r²SCAN+SOC + Boltzmann transport gives Hf$_{2}$Si (dihafnium silicide) (I4/mcm) (remark: the same calculation in r2SCAN missed its lab check) an electron-phonon resistivity at 673 K along [100] of 77.6 μΩ·cm, a c-axis phonon-limited resistivity at 673 K of 30.9 μΩ·cm and a ρ$_{ph}$,avg at 673 K (average over directions) of 51.6 μΩ·cm.

transition-state theory on optB88-vdW//r²SCAN+rVV10 gives MoCl5 adsorbed on a full inhibitor layer of acetic acid (bound by AcOH → C2H3O* + O* + ½ H2; 3.9 per nm²), less one molecule per cell, on clean (110) facet of Mo (in-plane cell area 1.54 nm², pressure of the gas 10 Pa) (remark: not checked against measurements; with estimated vibrations) a log₁₀ of the equilibrium fractional surface coverage of the undissociated molecule at 400 °C, reactions excluded of 0.0.

ωB97M-V/SMD//B3LYP-D4 predicts that the reaction H$_{2}$O$_{2}$ + GeH(GeH$_{3}$)(SiH$_{3}$)$_{2}$ → H$_{2}$O + GeH(GeH$_{3}$)(SiH$_{3}$)(OSiH$_{3}$) in aqueous solution (1 M undissociated species in pure water, implicit solvent only) (remark: checked against only a few measurements) has a change in Gibbs energy on reaction at 25 °C of -412.6 kJ mol⁻¹ and an electronic energy difference ΔE$_{el}$ (products minus reactants) of -426.3 kJ mol⁻¹.

r²SCAN+rVV10//rev-vdW-DF2 gives CH2CNCH adsorbed on Al-terminated RuAl(100) (remark: the same calculation in rev-vdW-DF2 missed its lab check) a ΔE$_{f}$ (vs. CH$_{4}$(g), NH$_{3}$(g), H$_{2}$(g)) of 5.03 eV.